Simulation summary

Formula; Space group; System; Method; Dilute heat of solution of Ti [eV]; Heat of solution of titanium at its solubility limit [eV]; Relaxation volume of the Ti solute [Å^3]
cubic V8C7; P4332, #212; Ti in dilute solid solution; DFT (r2SCAN); -2.02; -0.06; 2.2